{"compound": "amorphous InGaZnO4 (cooled at 3 K/ps)", "system": "O atom (bonded to 1 In, 1 Ga and 1 Zn; to 1 In, 2 Ga and 1 Zn without the defect; 2.59 Å from the defect) at interstitial H (charge -1; as a hydroxyl; nearest metals Ga at 2.4 Å, Ga at 2.4 Å, Zn at 2.5 Å, In at 3.1 Å and In at 3.2 Å)", "method": "r2SCAN", "remark": "not checked against measurements; a learned potential made the glass; metals trap two of the electrons, and in HSE06 such forms are almost never as stable as charge +1; includes a lasting rearrangement of the glass; without the cell's charged background, about 0.2 eV higher per unit of positive charge; with the core hole its sign may differ", "initial-state oxygen 1s core-electron binding energy minus its mean value in the film without defects [eV]": -0.18, "O 1s BE shift (initial state only, same atom, defective minus pristine) [eV]": -0.65}
{"compound": "initially bare TiN(100), then modified (N replaced by 3 F: 5.6 per nm²)", "system": "recoil ejection of F from the surface, kick along the outward normal to the F atom, which has 1 F-Ti bond to the surface and lies 0.02 Å below the highest atom, 0.71 nm² cell at 0 K, one trajectory after a recoil of 8.328 eV", "method": "r2SCAN molecular dynamics", "remark": "the fragment may still share charge with the slab where its flight was stopped", "sphere-integrated magnetic moment on the F after 54.48 fs [μB]": 0.35, "sphere-integrated magnetic moment on the F after 66.41 fs [μB]": 0.39}
{"compound": "gas-phase F-loss channel [RhF₃]⁺ → [RhF₂]⁺ + F", "method": "ωB97M-V//ωB97X-D3(BJ)", "remark": "not checked against measurements; a ground state's spin is unsure", "reaction energy for dissociation at 0 K [eV]": 1.54}
{"compound": "breakdown of Co(CH₂CHCH₂)(CO)₃ already adsorbed on Co/Si-terminated CoSi(100) into Co(CO)₃* and CH₂CHCH₂*", "method": "rev-vdW-DF2", "stretched Co-C bond length in the TS geometry (bond breaking) [Å]": 3.00, "ν‡ (magnitude of the imaginary frequency, fixed slab) [cm-1]": 199, "net adsorbate charge at the transition state from Bader analysis [e]": -1.37, "zero-point energy contribution to the forward activation barrier [eV]": -0.07}
{"compound": "P-doped Ge (Fd-3m, 3.4×10²⁰ cm⁻³, 0.781 at.% substitutional P)", "system": "periodic array of neutral dopants, at the undoped r2SCAN lattice, no spin-orbit coupling, conduction band edge taken at L", "method": "r2SCAN", "remark": "the same calculation in HSE06 missed its lab check; the sampled k-points may miss some valleys", "increase in the absorption threshold energy on adding the same number of electrons to the undoped host in jellium [eV]": 0.370, "optical mass m_opt with the donors replaced by host atoms and jellium at the same free-electron count [mₑ]": 0.145, "unscreened plasma frequency of the undoped host with the same number of electrons in a jellium background [eV]": 1.80}
{"compound": "β-silicon nitride", "system": "N monovacancy paired with a Si monovacancy, charge 0, spin 1/2, on the N site with 3 Si at a mean 1.73 Å, about Cs symmetry, nucleus: Si with 4 N at 1.62 to 1.78 Å, 3.39 Å from the atom with the most spin, mean of 2 alike", "method": "DD-PBE0 on HSE06 geometries", "∫(ρ↑ − ρ↓) dV over the atom's Voronoi cell [electrons]": 0.000}
{"compound": "m-zirconium oxide", "system": "N substituting for O, charge +2, spin 1/2, on the O site with 3 Zr at a mean 2.09 Å, about C1 symmetry, nucleus: O with 3 Zr at 2.07 to 2.18 Å, 2.63 Å from the atom with the most spin", "method": "r2SCAN on HSE06 geometries", "remark": "in a test radical the isotropic part was over 25% off the all-electron value", "¹⁷O A_iso [MHz]": -6.99, "b(¹⁷O) in A∥ = a + 2b [MHz]": -5.34}
{"compound": "sp²-bonded amorphous BN", "system": "one Ne atom, at one cell's bottleneck, in a ring of 9 B and 9 N atoms, centred 2.17 Å from the nearest atom of the undisturbed glass, closest contact Ne to N 2.36 Å", "method": "r2SCAN+rVV10", "remark": "not checked against measurements; the glass is a bond-switching model", "E_a for permeation (highest transition state on the easiest route through the glass vs. the free gas) [eV]": 0.48, "ZPE correction to the permeation barrier [eV]": 0.03}
{"compound": "gaseous C2H8OSi (SMILES COC[SiH3])", "system": "from the crystal with space group Pna21, 8 formula units per primitive cell", "method": "rev-vdW-DF2", "dipole moment [D]": 1.52, "average Si-C bond distance [Å]": 1.895}
{"compound": "alpha-quartz silicon dioxide", "space_group": "P3₂21", "system": "Mg substituting for Si, net spin 1 μB at charge +1 and 0 μB at charge 0", "method": "DD-r2SCAN", "remark": "it has rearranged away from the named sites; the same atoms are lower as another defect; from an extrapolated curve; such barriers missed their lab check, and real ones can be far lower", "classical hole capture barrier at charge 0 from the configuration coordinate diagram [eV]": 0.34}
{"compound": "reactant complex for MoCl₅ + SiH₃NHSiH₃ → Mo(N(SiH₃)₂)Cl₄ + HCl in the gas phase", "system": "doublet; second reactant: a molecular model of an imide bridge; surface modeled: silicon nitride", "method": "PW6B95-D3(BJ)//ωB97X-D3(BJ)", "remark": "not checked against measurements", "H − H(separated reactants) at 298 K [kJ mol⁻¹]": -67.8}
{"compound": "Rh(111) (clean surface)", "system": "C atom (bonded to 3 H and C; one of 2 alike) of intact adsorbed Ru(EtCp)2, coverage 1.01 per nm²", "method": "RPBE ΔSCF on r2SCAN+rVV10 geometries", "remark": "not checked against measurements; partly dissociated, with a bond stretched by over 18%", "core-level C 1s binding-energy shift (relative to C bonded to 3 H and C in gaseous Ru(EtCp)2, after adding the adsorbate-free surface's work function) [eV]": -0.91}